Relaxed structures from a DFT study of P substituting for Ru at the coincidence interface of RuAl(110) with Ti(0001)

They can include metastable forms and reference structures, such as a clean host or a free molecule. Learned potentials proposed many of the starting structures, and made any amorphous part.

A periodic cell (Al60PRu59Ti72), relaxed in r2SCAN with the first 38 atoms held:
192
Lattice="8.9482 4.2182 0 -2.9827 12.6547 0 -0.1492 -0.9537 22.2344" pbc="T T T"
Ti 2.856 1.254 19.24
Ti 2.778 13.701 19.25
Ti -0.05 1.439 19.283
Ti -1.22 3.969 19.327
Ti 4.975 8.47 19.323
Ti 6.72 10.925 19.283
Ti 3.974 11.203 19.319
Ti 5.659 13.474 19.33
Ti 6.041 5.853 19.366
Ti 3.259 6.085 19.406
Ti 0.498 6.358 19.377
Ti 2.273 8.807 19.404
Ti -0.477 9.043 19.405
Ti 7.348 3.346 19.546
Ti 4.458 3.516 19.536
Ti 1.592 3.727 19.467
Ti 1.17 11.446 19.471
Ti -1.696 11.624 19.53
Ru 5.856 7.551 21.419
Ru 5.816 11.782 21.43
Ru -0.094 3.385 21.458
Ru 2.894 3.369 21.535
Ru -0.136 7.584 21.454
Ru 2.866 7.565 21.456
Ru -0.166 11.747 21.544
Ru 2.815 11.728 21.479
Ru -0.139 -0.886 21.566
Ru 5.859 3.344 21.566
Al 1.38 1.241 21.705
Al 4.337 1.221 21.696
Al -1.605 5.46 21.748
Al 4.301 13.88 21.736
Al 4.407 5.44 21.793
Al 7.379 5.45 21.752
Al 1.424 5.458 21.792
Al -1.681 9.682 21.786
Al 1.304 9.677 21.804
Al 4.324 9.673 21.759
Ru 0.045 2.204 1.518
Ru 3.01 2.194 1.506
Al 1.532 4.308 1.517
Al 4.507 4.301 1.541
Al 7.481 4.302 1.548
Ru 0.029 6.415 1.533
Ru 6.017 6.42 1.542
Al -1.482 8.519 1.495
Al 1.519 8.523 1.504
Al 4.508 8.524 1.495
Al 7.499 8.528 1.492
Ru 5.987 10.632 1.526
Al -1.473 12.741 1.543
Al 1.507 12.736 1.521
Al 4.48 12.735 1.495
Ru 2.992 14.84 1.517
Ru 5.964 14.841 1.544
Ru 3.028 6.415 1.552
Ru 0.003 10.629 1.564
Ru 3.003 10.632 1.551
Ru 0.026 0.089 3.635
Ru 0.04 4.316 3.619
Ru 3.018 4.31 3.639
Ru 5.992 4.308 3.641
Al -1.479 6.423 3.635
Al 1.53 6.425 3.649
Al 7.513 6.423 3.64
Ru 0.022 8.53 3.608
Ru 3.018 8.536 3.615
Ru 6.004 8.534 3.609
Ru 3.006 12.744 3.629
Ru 5.98 12.748 3.612
Ru 0.026 12.751 3.636
Al 1.533 2.204 3.651
Al 4.499 2.201 3.659
Al 4.514 6.425 3.65
Al -1.477 10.639 3.674
Al 1.516 10.638 3.679
Al 4.503 10.638 3.672
Al 4.486 14.855 3.666
Ru 0 6.433 5.705
Ru 6.027 6.427 5.715
Al -1.471 8.549 5.712
Al 1.522 8.539 5.71
Al 4.531 8.54 5.722
Al 7.5 8.536 5.725
Al 4.5 12.749 5.729
Al -1.472 12.763 5.738
Al 1.515 12.758 5.731
Ru 0.045 2.219 5.752
Ru 3.016 2.243 5.783
Al 1.535 4.332 5.751
Al 4.506 4.326 5.773
Al 7.485 4.317 5.751
Ru 3.028 6.435 5.752
Ru 0.023 10.65 5.777
Ru 3.016 10.625 5.788
Ru 6.006 10.649 5.771
Ru 3.009 14.871 5.778
Ru 5.988 14.864 5.772
Al 1.438 6.46 7.703
Al 4.612 6.451 7.749
Al 7.509 6.437 7.818
Ru 0.036 8.56 7.835
Ru 0.006 12.766 7.85
Ru 3.005 12.76 7.843
Ru 0.01 0.102 7.878
Al 1.527 2.234 7.852
Al 4.483 2.241 7.867
Ru 0.058 4.34 7.875
Ru 5.993 4.334 7.921
Al -1.428 6.444 7.879
Ru 3.037 8.483 7.876
Ru 6.033 8.545 7.866
Al 4.519 10.646 7.888
Al -1.477 10.66 7.896
Al 1.53 10.661 7.881
Ru 6.01 12.756 7.852
Al 4.506 14.863 7.882
Ru 3.019 4.457 8.007
P 2.942 6.448 9.811
Al 1.539 8.663 9.817
Al 4.482 12.74 9.836
Al 1.466 12.772 9.827
Al -1.423 8.553 9.873
Al 4.598 8.605 9.861
Al 7.588 8.587 9.894
Al -1.518 12.773 9.874
Al 1.464 4.244 9.964
Al 4.574 4.267 9.994
Al 7.466 4.273 9.952
Ru 6.031 6.476 10.047
Ru 0.004 2.194 10.062
Ru 2.984 2.222 10.073
Ru 0.246 6.525 10.095
Ru 2.99 14.796 10.09
Ru 3.039 10.643 10.168
Ru 0.013 10.706 10.202
Ru 6.094 10.662 10.174
Ru 5.979 14.817 10.175
Ti 4.576 6.721 11.971
Ti 4.397 2.002 12.092
Ti 1.48 2.15 12.095
Ti 7.508 6.55 12.072
Ti 1.863 6.885 12.139
Ti 6.269 9.073 12.243
Ti 2.598 12.106 12.222
Ti -0.177 12.295 12.246
Ti 4.273 14.478 12.173
Ti -0.041 -0.133 12.341
Ti -0.881 7.156 12.292
Ti 3.6 9.469 12.285
Ti 0.87 9.597 12.264
Ti -1.859 9.979 12.305
Ti 5.372 11.826 12.272
Ti 5.939 4.301 12.402
Ti 3.076 4.396 12.439
Ti 0.19 4.639 12.388
Ti 2.876 1.253 14.51
Ti 0.014 1.503 14.527
Ti 6.111 5.949 14.534
Ti 2.712 13.679 14.516
Ti 7.375 3.374 14.637
Ti -1.175 4.017 14.63
Ti 3.341 6.13 14.557
Ti 0.554 6.332 14.608
Ti 4.972 8.431 14.61
Ti 2.177 8.639 14.598
Ti -0.618 8.909 14.584
Ti 6.651 10.777 14.573
Ti 3.865 11.079 14.593
Ti 1.076 11.272 14.573
Ti -1.727 11.566 14.64
Ti 5.533 13.435 14.556
Ti 4.522 3.551 14.682
Ti 1.661 3.766 14.676
Ti 4.318 1.949 16.986
Ti 1.457 2.155 16.989
Ti 7.568 6.596 16.982
Ti 4.781 6.841 16.996
Ti 2.003 7.106 17.034
Ti -0.795 7.366 17.01
Ti 6.453 9.238 17.032
Ti 3.659 9.49 17.015
Ti 0.878 9.717 17.029
Ti -1.919 9.936 17.04
Ti 5.327 11.838 16.98
Ti 2.501 12.044 17.01
Ti 4.194 14.386 16.995
Ti -0.135 -0.204 17.1
Ti 5.975 4.245 17.121
Ti 3.139 4.492 17.129
Ti 0.32 4.746 17.093
Ti -0.291 12.239 17.059

A periodic cell (Al60PRu59Ti72), relaxed in r2SCAN with the first 38 atoms held:
192
Lattice="8.9482 4.2182 0 -2.9827 12.6547 0 -0.1492 -0.9537 22.2344" pbc="T T T"
Ti 2.856 1.254 19.24
Ti 2.778 13.701 19.25
Ti -0.05 1.439 19.283
Ti -1.22 3.969 19.327
Ti 4.975 8.47 19.323
Ti 6.72 10.925 19.283
Ti 3.974 11.203 19.319
Ti 5.659 13.474 19.33
Ti 6.041 5.853 19.366
Ti 3.259 6.085 19.406
Ti 0.498 6.358 19.377
Ti 2.273 8.807 19.404
Ti -0.477 9.043 19.405
Ti 7.348 3.346 19.546
Ti 4.458 3.516 19.536
Ti 1.592 3.727 19.467
Ti 1.17 11.446 19.471
Ti -1.696 11.624 19.53
Ru 5.856 7.551 21.419
Ru 5.816 11.782 21.43
Ru -0.094 3.385 21.458
Ru 2.894 3.369 21.535
Ru -0.136 7.584 21.454
Ru 2.866 7.565 21.456
Ru -0.166 11.747 21.544
Ru 2.815 11.728 21.479
Ru -0.139 -0.886 21.566
Ru 5.859 3.344 21.566
Al 1.38 1.241 21.705
Al 4.337 1.221 21.696
Al -1.605 5.46 21.748
Al 4.301 13.88 21.736
Al 4.407 5.44 21.793
Al 7.379 5.45 21.752
Al 1.424 5.458 21.792
Al -1.681 9.682 21.786
Al 1.304 9.677 21.804
Al 4.324 9.673 21.759
Ru 0.035 2.183 1.522
Ru 3.003 2.178 1.504
Al 1.511 4.294 1.495
Al 4.529 4.286 1.508
Ru 0.022 6.408 1.539
Ru 6.011 6.407 1.546
Al -1.487 8.508 1.505
Al 1.502 8.511 1.51
Al 4.475 8.515 1.463
Al 7.5 8.516 1.473
Ru 5.983 10.619 1.531
Al -1.482 12.723 1.547
Al 1.491 12.72 1.518
Al 4.486 12.723 1.497
Ru 2.99 14.819 1.516
Ru 5.96 14.83 1.545
Al 7.482 4.287 1.551
Ru 3.02 6.401 1.557
Ru -0.004 10.608 1.565
Ru 2.993 10.621 1.552
Ru 5.948 8.512 3.537
Ru 0.023 4.289 3.606
Ru 3.044 4.283 3.554
Ru 5.991 4.285 3.635
Ru 0.01 8.48 3.64
Ru 2.99 8.504 3.616
Ru 0.008 12.718 3.638
Ru 2.992 12.718 3.613
Ru 5.979 12.717 3.624
Ru 0.015 0.088 3.658
Al 1.514 2.177 3.653
Al 4.491 2.167 3.65
Al -1.472 6.394 3.669
Al 1.51 6.393 3.674
Al 4.5 6.396 3.674
Al 7.487 6.398 3.667
Al -1.49 10.609 3.681
Al 1.493 10.604 3.678
Al 4.481 10.619 3.67
Al 4.486 14.832 3.665
Al 1.662 4.285 5.54
Al 7.334 8.505 5.532
Al 4.481 4.284 5.721
Al -1.457 8.486 5.74
Al 1.489 8.485 5.741
Al 4.503 8.507 5.695
Al 1.505 12.715 5.718
Al 4.465 12.721 5.713
Ru 2.993 2.171 5.771
Al 7.477 4.296 5.759
Ru 2.999 6.4 5.786
Ru 5.983 6.394 5.774
Ru 0.006 10.602 5.786
Ru 2.987 10.6 5.776
Ru 5.983 10.618 5.78
Al -1.507 12.732 5.751
Ru 2.993 14.837 5.761
Ru 5.975 14.83 5.78
Ru 0.015 2.316 5.861
Ru 0.024 6.25 5.879
P 0.044 4.279 7.411
Ru 3.055 8.527 7.841
Ru 6.095 8.504 7.821
Ru 0.007 12.672 7.847
Ru 2.971 12.714 7.841
Ru 5.949 12.757 7.827
Ru -0.012 0.073 7.92
Al 1.558 2.071 7.875
Al 4.455 2.157 7.859
Ru 2.884 4.289 7.863
Ru 5.909 4.258 7.879
Al 7.405 6.284 7.877
Al 4.492 6.39 7.885
Al -1.524 6.493 7.899
Al 1.58 6.495 7.927
Ru 0.026 8.484 7.904
Al -1.492 10.603 7.899
Al 1.512 10.59 7.904
Al 4.508 10.626 7.884
Al 4.452 14.843 7.875
Al 4.569 8.487 9.817
Al 7.63 8.48 9.815
Al 4.439 12.721 9.834
Al 1.54 4.285 9.934
Al 4.478 4.292 9.922
Al 7.395 4.253 9.926
Al -1.58 8.513 9.86
Al 1.592 8.523 9.891
Al -1.47 12.673 9.894
Al 1.428 12.708 9.86
Ru 0.037 2.141 10.111
Ru 2.954 2.171 10.059
Ru 6.043 6.444 10.078
Ru 6.025 10.548 10.129
Ru 2.935 14.791 10.084
Ru 0.025 6.444 10.24
Ru 3.025 6.424 10.156
Ru -0.007 10.546 10.203
Ru 3.021 10.627 10.179
Ru 5.925 14.809 10.15
Ti 4.402 2.03 12.096
Ti 1.512 2.201 12.134
Ti 7.577 6.579 12.141
Ti 4.298 14.501 12.143
Ti 4.737 6.773 12.187
Ti 6.41 9.181 12.191
Ti 3.671 9.433 12.233
Ti 5.435 11.893 12.233
Ti 2.676 12.16 12.228
Ti -0.048 -0.093 12.342
Ti 0.236 4.73 12.289
Ti -0.761 7.376 12.264
Ti 0.985 9.819 12.337
Ti -1.812 10.047 12.263
Ti -0.14 12.371 12.307
Ti 5.99 4.3 12.397
Ti 3.103 4.518 12.379
Ti 1.965 7.034 12.36
Ti 2.907 1.316 14.53
Ti 0.06 1.526 14.541
Ti 5.566 13.471 14.53
Ti 2.761 13.737 14.51
Ti 7.409 3.385 14.641
Ti 1.689 3.834 14.631
Ti -1.132 4.034 14.593
Ti 6.184 5.952 14.579
Ti 3.388 6.158 14.631
Ti 0.549 6.372 14.64
Ti 5.026 8.479 14.578
Ti 2.235 8.726 14.637
Ti -0.564 8.983 14.586
Ti 6.706 10.844 14.566
Ti 3.905 11.093 14.556
Ti 1.113 11.378 14.629
Ti -1.689 11.609 14.629
Ti 4.536 3.599 14.655
Ti 4.342 1.966 16.986
Ti 1.475 2.195 16.997
Ti 7.59 6.622 16.999
Ti 4.807 6.877 17.023
Ti -0.782 7.397 17.013
Ti 6.48 9.265 17.009
Ti 3.688 9.514 17.003
Ti 0.894 9.749 17.049
Ti -1.909 9.962 17.034
Ti 5.342 11.858 16.975
Ti 2.528 12.062 17.013
Ti 4.215 14.403 17.004
Ti -0.125 -0.182 17.094
Ti 5.981 4.262 17.119
Ti 3.153 4.501 17.124
Ti 0.343 4.771 17.081
Ti 2.01 7.137 17.071
Ti -0.287 12.264 17.07

A periodic cell (Al60PRu59Ti72), relaxed in r2SCAN with the first 38 atoms held:
192
Lattice="8.9482 4.2182 0 -2.9827 12.6547 0 -0.1492 -0.9537 22.2344" pbc="T T T"
Ti 2.856 1.254 19.24
Ti 2.778 13.701 19.25
Ti -0.05 1.439 19.283
Ti -1.22 3.969 19.327
Ti 4.975 8.47 19.323
Ti 6.72 10.925 19.283
Ti 3.974 11.203 19.319
Ti 5.659 13.474 19.33
Ti 6.041 5.853 19.366
Ti 3.259 6.085 19.406
Ti 0.498 6.358 19.377
Ti 2.273 8.807 19.404
Ti -0.477 9.043 19.405
Ti 7.348 3.346 19.546
Ti 4.458 3.516 19.536
Ti 1.592 3.727 19.467
Ti 1.17 11.446 19.471
Ti -1.696 11.624 19.53
Ru 5.856 7.551 21.419
Ru 5.816 11.782 21.43
Ru -0.094 3.385 21.458
Ru 2.894 3.369 21.535
Ru -0.136 7.584 21.454
Ru 2.866 7.565 21.456
Ru -0.166 11.747 21.544
Ru 2.815 11.728 21.479
Ru -0.139 -0.886 21.566
Ru 5.859 3.344 21.566
Al 1.38 1.241 21.705
Al 4.337 1.221 21.696
Al -1.605 5.46 21.748
Al 4.301 13.88 21.736
Al 4.407 5.44 21.793
Al 7.379 5.45 21.752
Al 1.424 5.458 21.792
Al -1.681 9.682 21.786
Al 1.304 9.677 21.804
Al 4.324 9.673 21.759
Ru 0.037 2.198 1.525
Ru 3.005 2.18 1.507
Al 1.525 4.294 1.518
Al 4.498 4.289 1.538
Al 7.487 4.294 1.546
Ru 0.026 6.395 1.539
Ru 6.015 6.404 1.548
Al -1.472 8.51 1.478
Al 1.498 8.512 1.483
Al 4.537 8.514 1.46
Al 7.498 8.516 1.498
Ru 5.992 10.622 1.53
Al -1.48 12.734 1.546
Al 1.498 12.727 1.52
Al 4.457 12.727 1.465
Ru 2.987 14.835 1.515
Ru 5.961 14.832 1.54
Ru 3.025 6.402 1.56
Ru -0.001 10.625 1.562
Ru 2.999 10.618 1.55
Ru 3.051 8.509 3.533
Ru 5.945 12.724 3.543
Ru 0.023 0.07 3.643
Al 4.484 2.176 3.65
Ru 0.032 4.316 3.64
Ru 3.004 4.291 3.636
Ru 5.989 4.289 3.627
Ru 0.017 8.506 3.602
Ru 6.005 8.516 3.613
Ru 2.989 12.722 3.617
Al 1.519 2.182 3.652
Al -1.464 6.403 3.674
Al 1.514 6.403 3.673
Al 4.516 6.394 3.671
Al 7.499 6.407 3.664
Al -1.482 10.613 3.678
Al 1.504 10.613 3.678
Al 4.5 10.618 3.672
Ru 0.015 12.704 3.651
Al 4.48 14.839 3.66
Al -1.612 8.508 5.549
Al 1.666 8.51 5.524
Al 1.504 4.31 5.746
Al 4.514 4.291 5.733
Al 7.463 4.293 5.737
Al 4.482 8.512 5.694
Al 7.508 8.533 5.731
Al -1.46 12.71 5.749
Al 1.488 12.709 5.736
Al 4.506 12.729 5.693
Ru 0.03 2.189 5.764
Ru 3.001 2.18 5.762
Ru 3.01 6.397 5.776
Ru 5.996 6.413 5.76
Ru 3 10.621 5.782
Ru 5.993 10.62 5.788
Ru 2.997 14.831 5.755
Ru 5.985 14.836 5.782
Ru 0.033 6.556 5.888
Ru 0.019 10.462 5.887
P 0.077 8.51 7.436
Al 4.507 2.17 7.847
Ru 2.866 8.503 7.841
Ru 5.937 8.485 7.81
Ru 6.078 12.73 7.846
Ru 3.052 12.751 7.816
Ru -0.007 0.097 7.858
Al 1.514 2.182 7.851
Ru 0.03 4.315 7.888
Ru 3.041 4.264 7.858
Ru 5.988 4.294 7.889
Al -1.522 6.31 7.912
Al 1.582 6.295 7.924
Al 4.48 6.389 7.876
Al 7.471 6.41 7.853
Al 4.488 10.61 7.887
Al -1.53 10.705 7.923
Al 1.569 10.719 7.918
Ru 0.014 12.701 7.886
Al 4.505 14.854 7.873
Al 4.52 8.503 9.814
Al 7.451 8.452 9.819
Al 4.458 12.717 9.828
Al 1.539 12.778 9.823
Al 1.62 4.243 9.878
Al 4.499 4.296 9.929
Al 7.481 4.288 9.928
Al -1.454 8.494 9.914
Al 1.482 8.498 9.936
Al -1.57 12.773 9.874
Ru 0.023 2.212 10.068
Ru 3.005 2.158 10.062
Ru 5.994 6.413 10.089
Ru 3.002 6.451 10.137
Ru 2.957 10.598 10.15
Ru 6.014 10.608 10.141
Ru 2.996 14.831 10.085
Ru 5.992 14.778 10.132
Ru 0.037 6.259 10.287
Ru 0.001 10.754 10.315
Ti 4.409 2.033 12.098
Ti 1.509 2.2 12.088
Ti 7.566 6.574 12.116
Ti 4.302 14.479 12.141
Ti 0.196 4.741 12.213
Ti 4.716 6.763 12.178
Ti 6.356 9.178 12.218
Ti 3.615 9.399 12.232
Ti 5.407 11.866 12.242
Ti 2.647 12.121 12.224
Ti -0.143 12.33 12.215
Ti 1.932 7.001 12.349
Ti -1.837 10.022 12.306
Ti -0.03 -0.114 12.357
Ti 6.003 4.293 12.383
Ti 3.097 4.514 12.368
Ti -0.816 7.326 12.378
Ti 0.937 9.728 12.375
Ti 2.89 1.292 14.517
Ti 0.049 1.521 14.542
Ti 3.879 11.072 14.548
Ti 5.547 13.454 14.541
Ti 2.753 13.72 14.504
Ti 7.4 3.364 14.633
Ti 4.528 3.589 14.643
Ti 1.674 3.817 14.607
Ti -1.139 4.042 14.575
Ti 6.183 5.946 14.569
Ti 3.382 6.145 14.631
Ti 5.006 8.46 14.588
Ti 2.219 8.697 14.645
Ti -0.584 8.964 14.626
Ti 6.667 10.826 14.603
Ti 1.09 11.372 14.626
Ti -1.683 11.601 14.638
Ti 0.557 6.348 14.653
Ti 4.333 1.958 16.976
Ti 1.474 2.183 16.985
Ti 7.586 6.619 16.992
Ti 4.798 6.863 17.027
Ti -0.784 7.387 17.031
Ti 6.476 9.25 17.019
Ti 3.684 9.509 17.005
Ti -1.917 9.954 17.04
Ti 5.331 11.852 16.979
Ti 2.521 12.058 17.014
Ti 4.206 14.4 17.006
Ti -0.132 -0.187 17.097
Ti 5.977 4.258 17.111
Ti 3.145 4.494 17.118
Ti 0.338 4.757 17.071
Ti 2.007 7.131 17.075
Ti 0.891 9.749 17.051
Ti -0.292 12.263 17.064

A periodic cell (Al60PRu59Ti72), relaxed in r2SCAN with the first 38 atoms held:
192
Lattice="8.9482 4.2182 0 -2.9827 12.6547 0 -0.1492 -0.9537 22.2344" pbc="T T T"
Ti 2.856 1.254 19.24
Ti 2.778 13.701 19.25
Ti -0.05 1.439 19.283
Ti -1.22 3.969 19.327
Ti 4.975 8.47 19.323
Ti 6.72 10.925 19.283
Ti 3.974 11.203 19.319
Ti 5.659 13.474 19.33
Ti 6.041 5.853 19.366
Ti 3.259 6.085 19.406
Ti 0.498 6.358 19.377
Ti 2.273 8.807 19.404
Ti -0.477 9.043 19.405
Ti 7.348 3.346 19.546
Ti 4.458 3.516 19.536
Ti 1.592 3.727 19.467
Ti 1.17 11.446 19.471
Ti -1.696 11.624 19.53
Ru 5.856 7.551 21.419
Ru 5.816 11.782 21.43
Ru -0.094 3.385 21.458
Ru 2.894 3.369 21.535
Ru -0.136 7.584 21.454
Ru 2.866 7.565 21.456
Ru -0.166 11.747 21.544
Ru 2.815 11.728 21.479
Ru -0.139 -0.886 21.566
Ru 5.859 3.344 21.566
Al 1.38 1.241 21.705
Al 4.337 1.221 21.696
Al -1.605 5.46 21.748
Al 4.301 13.88 21.736
Al 4.407 5.44 21.793
Al 7.379 5.45 21.752
Al 1.424 5.458 21.792
Al -1.681 9.682 21.786
Al 1.304 9.677 21.804
Al 4.324 9.673 21.759
Ru 0.039 2.192 1.522
Ru 3.009 2.182 1.506
Al 1.528 4.296 1.509
Al 4.512 4.289 1.538
Ru 0.027 6.403 1.535
Ru 6.014 6.408 1.548
Al -1.484 8.508 1.502
Al 1.51 8.512 1.504
Al 4.511 8.516 1.492
Al 7.493 8.517 1.489
Ru 5.99 10.621 1.528
Al -1.481 12.729 1.542
Al 1.507 12.725 1.522
Al 4.485 12.722 1.5
Ru 2.993 14.827 1.519
Ru 5.962 14.828 1.544
Al 7.481 4.291 1.551
Ru 3.03 6.404 1.556
Ru -0.002 10.616 1.563
Ru 3 10.619 1.55
Ru 0.021 0.064 3.643
Al 1.522 2.179 3.646
Ru 0.036 4.293 3.609
Ru 3.018 4.289 3.626
Ru 5.993 4.291 3.643
Al 1.533 6.402 3.644
Ru 0.017 8.507 3.62
Ru 3.01 8.512 3.608
Ru 5.999 8.512 3.61
Ru 0.017 12.723 3.628
Ru 3.007 12.724 3.628
Ru 5.982 12.721 3.626
Al 4.498 2.179 3.651
Al -1.467 6.4 3.657
Al 4.515 6.402 3.674
Al 7.495 6.399 3.663
Al -1.488 10.611 3.682
Al 1.501 10.616 3.666
Al 4.502 10.615 3.659
Al 4.49 14.832 3.674
Al 1.534 4.289 5.719
Al 4.51 4.299 5.746
Ru 0.068 6.41 5.725
Al -1.479 8.496 5.746
Al 1.533 8.521 5.726
Al 4.489 8.517 5.714
Al 7.512 8.518 5.7
Ru 2.994 10.626 5.747
Al -1.48 12.715 5.74
Al 1.497 12.725 5.723
Ru 0.034 2.179 5.755
Ru 3.007 2.185 5.755
Al 7.477 4.285 5.752
Ru 3.013 6.407 5.765
Ru 6 6.422 5.772
Ru 0.013 10.605 5.778
Ru 5.99 10.609 5.774
Al 4.513 12.718 5.751
Ru 3.003 14.833 5.772
Ru 5.984 14.802 5.802
Al -1.373 6.388 7.747
Al 1.52 2.178 7.843
Ru 0.052 4.301 7.84
Al 7.5 6.39 7.85
Ru 6.019 8.53 7.822
Al 4.441 10.618 7.833
Ru 2.995 12.723 7.835
Ru 0.01 0.055 7.881
Al 4.485 2.193 7.851
Ru 3.016 4.309 7.873
Ru 5.99 4.3 7.895
Al 1.542 6.411 7.884
Al 4.503 6.411 7.874
Ru 0.036 8.503 7.865
Ru 3.021 8.525 7.872
Al -1.482 10.61 7.899
Al 1.503 10.622 7.871
Ru 0.005 12.722 7.853
Al 4.499 14.819 7.885
Ru 6.013 12.64 7.983
Al 7.59 8.425 9.813
Al 4.55 8.542 9.833
Al 1.472 12.801 9.836
Al 1.563 4.307 9.894
Al 4.498 4.333 9.93
Al 7.467 4.305 9.931
Al 1.509 8.485 9.898
Al -1.323 8.692 9.918
Al -1.52 12.726 9.886
Al 4.336 12.754 9.864
Ru 0.056 2.172 10.06
Ru 2.981 2.2 10.065
Ru -0.052 6.38 10.148
Ru 6.019 6.482 10.071
P 6.466 10.764 10.097
Ru 2.956 14.866 10.081
Ru 3.025 6.455 10.151
Ru 2.914 10.598 10.18
Ru 0.059 10.721 10.212
Ru 5.941 14.775 10.162
Ti 4.39 2.053 12.093
Ti 1.508 2.205 12.103
Ti 7.565 6.593 12.093
Ti 4.704 6.801 12.146
Ti 6.358 9.205 12.148
Ti 4.283 14.483 12.131
Ti 3.532 9.36 12.227
Ti 5.416 11.871 12.199
Ti 2.635 12.13 12.212
Ti 0.216 4.712 12.304
Ti 1.895 6.992 12.327
Ti -0.816 7.335 12.335
Ti 0.89 9.767 12.333
Ti -1.858 10.041 12.313
Ti -0.158 12.369 12.275
Ti -0.053 -0.096 12.36
Ti 5.992 4.312 12.39
Ti 3.092 4.519 12.381
Ti 2.885 1.311 14.522
Ti 0.033 1.546 14.528
Ti 6.658 10.827 14.546
Ti 3.882 11.096 14.522
Ti 5.533 13.453 14.526
Ti 2.735 13.728 14.495
Ti 7.388 3.374 14.631
Ti 1.675 3.828 14.632
Ti -1.175 4.052 14.564
Ti 6.168 5.963 14.557
Ti 3.371 6.176 14.607
Ti 0.547 6.363 14.648
Ti 5.006 8.498 14.56
Ti 2.186 8.708 14.647
Ti -0.597 8.981 14.622
Ti 1.089 11.359 14.62
Ti -1.703 11.614 14.644
Ti 4.523 3.607 14.656
Ti 4.33 1.963 16.978
Ti 1.469 2.182 16.988
Ti 7.581 6.622 16.99
Ti 4.795 6.874 17.013
Ti -0.796 7.386 17.013
Ti 6.47 9.258 17.004
Ti 3.676 9.514 16.996
Ti 0.881 9.744 17.048
Ti -1.926 9.957 17.037
Ti 5.329 11.85 16.962
Ti 2.519 12.058 17.006
Ti 4.2 14.401 17
Ti -0.138 -0.184 17.099
Ti 5.975 4.261 17.116
Ti 3.144 4.502 17.118
Ti 0.33 4.755 17.082
Ti 2.002 7.129 17.068
Ti -0.294 12.26 17.068
